Calculations on an As interstitial in wurtzite beryllium monoxide (No. 186) (charge state +3, free-carrier scattering neglected, defect concentration 1 × 10²⁰ cm⁻³, directionally averaged) with HSE06 (partly with r²SCAN force constants) + T-matrix and Boltzmann transport (remark: the same calculation in r2SCAN missed its lab check on dopants that give free carriers; the defect's scattering is probably a little low) yield a reduction in lattice thermal conductivity at room temperature of 75 % and a 300 K thermal resistivity rise due to defects of 7.7 m K/kW.

Calculations on a H interstitial in zinc telluride (ZnTe) ([defect] = 1×10²⁰ cm⁻³, q = -1, ignoring scattering from mobile carriers) with r²SCAN + T-matrix and Boltzmann transport (remark: this method missed its lab check on dopants that give free carriers; the defect's scattering is probably a little low; rough, as an atom is too loosely held to be harmonic) yield a reduction in lattice thermal conductivity at room temperature of 61 % and a 300 K thermal resistivity rise due to defects of 85 m K/kW.

With PBEsol (partly with r²SCAN force constants) + T-matrix and Boltzmann transport, we obtain for Cr on Al's site in wurtzite AlN (P63mc) (charge -1, 4 unpaired electrons, no free-carrier scattering, 1e20 defects/cm³, averaged over directions) (remark: the same calculation in r2SCAN missed its lab check on dopants that give free carriers; the defect's scattering is probably a little low; leaves out scattering by the defect's spin or reorientation; sensitive to a small gap between the defect's levels) a reduction in lattice thermal conductivity at room temperature of 63 % and a 300 K thermal resistivity rise due to defects of 5.5 m K/kW.

Calculations on a W interstitial in cubic boron nitride (neutral, defect concentration 1 × 10²⁰ cm⁻³) with r²SCAN + T-matrix and Boltzmann transport (remark: this method missed its lab check) yield a reduction in lattice thermal conductivity at room temperature of 82 % and a 300 K thermal resistivity rise due to defects of 5.6 m K/kW.

With r²SCAN + T-matrix and Boltzmann transport, we obtain for a F interstitial in zinc blende aluminum monophosphide ([defect] = 1×10²⁰ cm⁻³, q = -1, ignoring scattering from mobile carriers) (remark: this method missed its lab check on dopants that give free carriers; the defect's scattering is probably a little low; rough, as an atom is too loosely held to be harmonic) a reduction in lattice thermal conductivity at room temperature of 57 % and a 300 K thermal resistivity rise due to defects of 12 m K/kW.

Calculations on interstitial As in monoclinic HfO2 (P21/c) (charge +3, no free-carrier scattering, 1e20 defects/cm³, averaged over directions) with PBEsol (partly with r²SCAN force constants) + T-matrix and Boltzmann transport (remark: the same calculation in r2SCAN missed its lab check on dopants that give free carriers; the defect's scattering is probably a little low; the host's anharmonic force constants fit less well than usual) yield a reduction in lattice thermal conductivity at room temperature of 28 % and a 300 K thermal resistivity rise due to defects of 29 m K/kW.

With PBEsol (partly with r²SCAN force constants) + T-matrix and Boltzmann transport, we obtain for a Rh-for-Si substitution in β-trisilicon tetranitride (charge state +1, free-carrier scattering neglected, defect concentration 1 × 10²⁰ cm⁻³, directionally averaged) (remark: the same calculation in r2SCAN missed its lab check on dopants that give free carriers; the defect's scattering is probably a little low; may not be converged in the phonon mesh; this method makes the pure crystal's conductivity far too high; a defect's relative effect may be much too large) a reduction in lattice thermal conductivity at room temperature of 68 %.

Calculations on a Mo interstitial in cubic boron monophosphide (neutral, defect concentration 1 × 10²⁰ cm⁻³) with r²SCAN + T-matrix and Boltzmann transport (remark: this method missed its lab check; may not be converged in the phonon mesh; rough, as an atom is too loosely held to be harmonic) yield a reduction in lattice thermal conductivity at room temperature of 85 % and a 300 K thermal resistivity rise due to defects of 12 m K/kW.

Calculations on a N-for-Sb substitution in gallium(III) antimonide (GaSb) (neutral, defect concentration 1 × 10²⁰ cm⁻³) with r²SCAN + T-matrix and Boltzmann transport (remark: this method missed its lab check) yield a reduction in lattice thermal conductivity at room temperature of 37 % and a 300 K thermal resistivity rise due to defects of 16 m K/kW.

With HSE06 (partly with r²SCAN force constants) + T-matrix and Boltzmann transport, we obtain for an Er-for-In substitution in cubic diindium trioxide (In(C2) site, q = +2, without phonon-carrier scattering, n_def = 1e20 cm⁻³) (remark: the same calculation in r2SCAN missed its lab check on dopants that give free carriers; the defect's scattering is probably a little low) a reduction in lattice thermal conductivity at room temperature of 16 % and a 300 K thermal resistivity rise due to defects of 15 m K/kW.

With r²SCAN + T-matrix and Boltzmann transport, we obtain for interstitial B in diamond-cubic Ge (Fd-3m) (charge -1, no free-carrier scattering, 1e20 defects/cm³) (remark: this method missed its lab check on dopants that give free carriers; rough, as its electronic state depends on the k-points) a reduction in lattice thermal conductivity at room temperature of 53 % and a 300 K thermal resistivity rise due to defects of 19 m K/kW.

Calculations on an Al interstitial in magnesium monoxide (MgO) ([defect] = 1×10²⁰ cm⁻³, q = +1, ignoring scattering from mobile carriers) with r²SCAN + T-matrix and Boltzmann transport (remark: this method missed its lab check on dopants that give free carriers; the defect's scattering is probably a little low) yield a reduction in lattice thermal conductivity at room temperature of 44 % and a 300 K thermal resistivity rise due to defects of 15 m K/kW.

Calculations on a Mn-for-Zn substitution in zinc monoxide (ZnO) (charge state 0, 5 unpaired spins, defect concentration 1e20 cm⁻³, isotropic average) with PBEsol (partly with r²SCAN force constants) + T-matrix and Boltzmann transport (remark: the same calculation in r2SCAN missed its lab check; leaves out scattering by the defect's spin or reorientation) yield a reduction in lattice thermal conductivity at room temperature of 9.4 % and a 300 K thermal resistivity rise due to defects of 2.2 m K/kW.

With r²SCAN + T-matrix and Boltzmann transport, we obtain for Mn on Ga's site in α-Ga2O3 (R-3c) (charge +1, 3 unpaired electrons, no free-carrier scattering, 1e20 defects/cm³, averaged over directions) (remark: this method missed its lab check on dopants that give free carriers; the defect's scattering is probably a little low; leaves out scattering by the defect's spin or reorientation) a reduction in lattice thermal conductivity at room temperature of 3.5 % and a 300 K thermal resistivity rise due to defects of 2.2 m K/kW.

Calculations on a Pb-for-Zn substitution in IGZO (ZnInGaO4) (No. 160) (ordered cell, q = +2, no phonon-electron scattering, n_def = 1e20 cm⁻³, isotropic average) with r²SCAN + T-matrix and Boltzmann transport (remark: this method missed its lab check on dopants that give free carriers; the defect's scattering is probably a little low; the real, disordered material conducts heat much less well; probably a little high, from the phonon mesh) yield a reduction in lattice thermal conductivity at room temperature of 32 % and a 300 K thermal resistivity rise due to defects of 19 m K/kW.

Calculations on Mn on In's site in zinc-blende InAs (F-43m) (charge -1, 5 unpaired electrons, no free-carrier scattering, 1e20 defects/cm³) with PBEsol (partly with r²SCAN force constants) + T-matrix and Boltzmann transport (remark: the same calculation in r2SCAN missed its lab check on dopants that give free carriers; the defect's scattering is probably a little low; leaves out scattering by the defect's spin or reorientation; the change in the bonds probably reaches beyond the atoms calculated; the host's gap nearly or wholly closes in this functional) yield a reduction in lattice thermal conductivity at room temperature of 28 % and a 300 K thermal resistivity rise due to defects of 18 m K/kW.